Simulation summary

Q: What does GFN1-xTB (tight binding) give for Al2PAs [P-4m2] (remark: without LO-TO splitting)?
A: The highest Γ-point phonon frequency is 389 cm^-1.